Simulation summary

| formula | space group | functional | mean distance from the S site to its first shell of neighbours [Å] |
|---|---|---|---|
| In2S3Ti | No. 11 | r²SCAN+rVV10 | 2.448 |